NiScSi3 in Cmmm, No. 65 by r2SCAN + SOC (remark: The undoped crystal's own electrons and holes change the coefficient by 10 μV/K or more up to 10²¹ per cm³ at 300 K, up to 10²¹ at 600 K and up to 10²¹ at 900 K, and the second set's often at heavier doping and lower temperature too. Those values hang on the overlap, and on giving electrons and holes the same relaxation time) => undoped Seebeck coefficient (c, 300 K) 1 μV/K, undoped Seebeck coefficient (c, 600 K) 4 μV/K
NaLi3Si6 in Pnma by r2SCAN + SOC (remark: The undoped crystal's own electrons and holes change the coefficient by 10 μV/K or more up to 10¹⁸ per cm³ at 300 K, up to 10¹⁹ at 600 K and up to 10²⁰ at 900 K, and the second set's often at heavier doping and lower temperature too. Those values hang on the gap, and on giving electrons and holes the same relaxation time. r2SCAN usually makes a gap too narrow. HSE06 gives these bands a gap of 0.47 eV) => undoped Seebeck coefficient (600 K) 24 μV/K, undoped Seebeck coefficient (900 K) 8 μV/K
perovskite PbCaO3 by r2SCAN + SOC (remark: The undoped crystal's own electrons and holes change the coefficient by 10 μV/K or more up to 10¹⁸ per cm³ at 900 K, and the second set's often at heavier doping and lower temperature too. Those values hang on the gap, and on giving electrons and holes the same relaxation time. r2SCAN usually makes a gap too narrow. HSE06 gives these bands a gap of 1.70 eV) => undoped Seebeck coefficient (a, 600 K) -572 μV/K, undoped Seebeck coefficient (b, 600 K) -450 μV/K, undoped Seebeck coefficient (c, 600 K) -683 μV/K
Pb3La5P in P63/mcm, No. 193 by r2SCAN + SOC (remark: The undoped crystal's own electrons and holes change the coefficient by 10 μV/K or more up to 10²⁰ per cm³ at 300 K, up to 10²¹ at 600 K and up to 10²¹ at 900 K, and the second set's often at heavier doping and lower temperature too. Those values, of which some even have their sign reversed, hang on the gap, and on giving electrons and holes the same relaxation time. r2SCAN can close a real gap) => undoped Seebeck coefficient (c, 900 K) -4 μV/K
η-Ni3Ti by r2SCAN + SOC (remark: The undoped crystal's own electrons and holes change the coefficient by 10 μV/K or more up to 10²¹ per cm³ at 300 K, up to 10²¹ at 600 K and up to 10²¹ at 900 K, and the second set's often at heavier doping and lower temperature too. Those values, of which some even have their sign reversed, hang on the overlap, and on giving electrons and holes the same relaxation time) => undoped Seebeck coefficient (900 K) 9 μV/K
ordered Ga0.5Al0.5Sb0.5As0.5 in R3m, No. 160 by HSE06 + SOC => undoped Seebeck coefficient (a, 300 K) -35 μV/K, undoped Seebeck coefficient (a, 600 K) -43 μV/K, undoped Seebeck coefficient (a, 900 K) -47 μV/K, undoped Seebeck coefficient (c, 300 K) -127 μV/K, undoped Seebeck coefficient (c, 600 K) -116 μV/K, undoped Seebeck coefficient (c, 900 K) -98 μV/K
Bi2Ge3Se6 in R3m, No. 160 by HSE06 + SOC => undoped Seebeck coefficient (a, 300 K) -1 μV/K, undoped Seebeck coefficient (a, 600 K) -5 μV/K, undoped Seebeck coefficient (c, 300 K) -13 μV/K, undoped Seebeck coefficient (c, 600 K) -15 μV/K, undoped Seebeck coefficient (c, 900 K) -7 μV/K
PdTa2Se6 in C2/m, No. 12 by r2SCAN + SOC (remark: The undoped crystal's own electrons and holes change the coefficient by 10 μV/K or more up to 10²⁰ per cm³ at 300 K, up to 10²⁰ at 600 K and up to 10²¹ at 900 K, and the second set's often at heavier doping and lower temperature too. Those values, of which some even have their sign reversed, hang on the overlap, and on giving electrons and holes the same relaxation time. r2SCAN can close a real gap) => undoped Seebeck coefficient (third, 900 K) 6 μV/K
LaPdP in P63/mmc by r2SCAN + SOC (remark: The undoped crystal's own electrons and holes change the coefficient by 10 μV/K or more up to 10²⁰ per cm³ at 300 K, up to 10²¹ at 600 K and up to 10²¹ at 900 K, and the second set's often at heavier doping and lower temperature too. Those values, of which some even have their sign reversed, hang on the overlap, and on giving electrons and holes the same relaxation time. r2SCAN can close a real gap. HSE06 gives these bands no gap) => undoped Seebeck coefficient (a, 900 K) 3 μV/K
ZnAlON in Pmc21 by r2SCAN + SOC => undoped Seebeck coefficient (a, 900 K) 25 μV/K
Ga7Cs in R-3m, No. 166 by HSE06 + SOC => undoped Seebeck coefficient (a, 300 K) -34 μV/K, undoped Seebeck coefficient (a, 900 K) -49 μV/K
SnBi4Te7 in P-3m1, No. 164 by HSE06 + SOC => undoped Seebeck coefficient (a, 300 K) 39 μV/K, undoped Seebeck coefficient (a, 600 K) -14 μV/K, undoped Seebeck coefficient (a, 900 K) -43 μV/K, undoped Seebeck coefficient (c, 300 K) 353 μV/K, undoped Seebeck coefficient (c, 600 K) 266 μV/K, undoped Seebeck coefficient (c, 900 K) 197 μV/K
AlIr5Mg2B2 in P4/mbm, No. 127 by r2SCAN + SOC (remark: The undoped crystal's own electrons and holes change the coefficient by 10 μV/K or more up to 10²¹ per cm³ at 300 K, up to 10²¹ at 600 K and up to 10²¹ at 900 K, and the second set's often at heavier doping and lower temperature too. Those values hang on the overlap, and on giving electrons and holes the same relaxation time. r2SCAN can close a real gap) => undoped Seebeck coefficient (300 K) 6 μV/K
ordered CdTe0.25S0.75 in R3m, No. 160 by r2SCAN + SOC (remark: The undoped crystal's own electrons and holes change the coefficient by 10 μV/K or more up to 10¹⁹ per cm³ at 300 K, up to 10¹⁹ at 600 K and up to 10²⁰ at 900 K, and the second set's often at heavier doping and lower temperature too. Those values, of which some even have their sign reversed, hang on the gap, and on giving electrons and holes the same relaxation time. r2SCAN usually makes a gap too narrow. HSE06 gives these bands a gap of 0.37 eV) => undoped Seebeck coefficient (a, 300 K) 15 μV/K
Re2BiO6 in C2/c, No. 15 by r2SCAN + SOC (remark: The undoped crystal's own electrons and holes change the coefficient by 10 μV/K or more up to 10²¹ per cm³ at 300 K, up to 10²¹ at 600 K and up to 10²¹ at 900 K, and the second set's often at heavier doping and lower temperature too. Those values, of which some even have their sign reversed, hang on the overlap, and on giving electrons and holes the same relaxation time. r2SCAN can close a real gap. HSE06 gives these bands no gap) => undoped Seebeck coefficient (best conducting, 300 K) -8 μV/K, undoped Seebeck coefficient (best conducting, 600 K) -7 μV/K, undoped Seebeck coefficient (second, 900 K) -3 μV/K
Pd2Sb in Cmc21, No. 36 by HSE06 + SOC => undoped Seebeck coefficient (c, 900 K) -7 μV/K